MnAlGe, (001) thin film, approximately 12 Å thick, with Ga on the outermost Al sites; PBE; magnetic moment 0.74 μB per atom
CsCl-type CoSi; vdW-DF; magnetic moment 0.25 μB per atom
CrB in Cmcm, (001) surface, 10.1 Å film; PBEsol; magnetic moment 0.16 μB per atom
MnSb(112̄0) slab in P6₃/mmc, No. 194, 8.0 Å thick film; PBEsol; magnetic moment 1.60 μB per atom
La₂Co₃ in Cmce, No. 64; PBEsol; magnetic moment 0.34 μB per atom
MnFeSeTe in Pmm2, No. 25; PBE+D3(BJ); magnetic moment 0.93 μB per atom
TaN, (101̄0) thin film, approximately 8 Å thick, with V on the outermost Ta sites; r2SCAN; magnetic moment 0.31 μB per atom
MnFe₂(0001) slab in P3̄m1, No. 164, 9.5 Å thick film; PBE (remark: doubtful); magnetic moment 1.30 μB per atom
TiAuCu₂(1 1 0) slab in P4/mmm, No. 123, 8.9 Å thick film; PBEsol; magnetic moment 0.09 μB per atom
FeCo₄Pd in Cm, No. 8; r2SCAN; magnetic moment 1.70 μB per atom
Mn₂CoCuAl₄ in Pmmm, No. 47; PBE; magnetic moment 0.53 μB per atom
Fe₂AsI in P4mm, No. 99, nanosheet, layer count 1; rev-vdW-DF2; magnetic moment 1.22 μB per atom
L12 Fe₃Ni(1 1 1) slab, 6.0 Å thick film; PBE; magnetic moment 2.15 μB per atom
NiWO₄(0 0 1) slab in P2/c, No. 13, 4.9 Å thick film; PBE+U; magnetic moment 0.33 μB per atom
CdMnTe₂(101̄0) slab in P3̄m1, No. 164, 11.0 Å thick film; PBEsol (remark: not the ground state); magnetic moment 1.22 μB per atom
TiVTe₄ in P2/m, No. 10, nanosheet, layer count 1; PBE+D3(BJ); magnetic moment 0.22 μB per atom
FeCoSi₂ in P2₁, No. 4; r2SCAN; magnetic moment 0.27 μB per atom
NiFe, (001) thin film, ~9 Å thick ({10-10} of the parent hexagonal lattice), outermost Fe replaced by Mn; LDA (VWN); magnetic moment 1.75 μB per atom
NiCu in C2/m, No. 12; PBEsol; magnetic moment 0.11 μB per atom
CrNbSe₄ in Pmn2₁, No. 31, nanosheet, layer count 1; rev-vdW-DF2; magnetic moment 0.41 μB per atom
CoAg, (11-20) film, about 8 Å thick, with Cu for the outermost Ag; RPBE; magnetic moment 0.85 μB per atom
CrOCl in Pmmn, No. 59; r²SCAN+rVV10; magnetic moment 1.00 μB per atom
RuCo₃Ni₂(1 1 0) slab in Pmmm, No. 47, 6.1 Å thick film; PBEsol; magnetic moment 1.00 μB per atom
V₂SnPtS₄Se₄, nanosheet; PBE; magnetic moment 0.17 μB per atom
Cr₂VTe₄(0 0 1) slab in C2/m, No. 12, 18.4 Å thick film; PBE; magnetic moment 1.28 μB per atom
Fe3CoPtNi in P3m1, (11-20) surface, 4.0 Å film; LDA (remark: doubtful); magnetic moment 1.92 μB per atom
NiZn, (110) thin film, approximately 12 Å thick, with Mn on the outermost Zn sites; LDA; magnetic moment 0.74 μB per atom
rutile VO₂(1 0 0) slab, 9.2 Å thick film; PBE; magnetic moment 0.33 μB per atom
CoFe(1 0 0) slab in C2/m, No. 12, 8.5 Å thick film; PBE; magnetic moment 2.29 μB per atom
GeFe₂O₄ in Fd3̄m, No. 227; LDA; magnetic moment 1.14 μB per atom
half-Heusler TiFeSb(1 1 0) slab, 4.2 Å thick film; PBEsol; magnetic moment 0.31 μB per atom
α-Co(0001) slab, 8.0 Å thick film; PBE; magnetic moment 1.72 μB per atom